Calculated properties

Compound; Space group; Case; Functional; D(E) averaged from about 0.2 eV below to about 0.2 eV above E_F [states/eV per atom]; Spin polarisation near the Fermi level [%]; Maximum site-projected spin moment [μ_B]; Strain energy per atom [meV/atom]; Uniaxial stress (tension positive) [GPa]
K2FeRuO6; R3m; -1.5% uniaxial strain along [0001]; r2SCAN; 0.162; 14.66; 1.709; 0.932; -1.119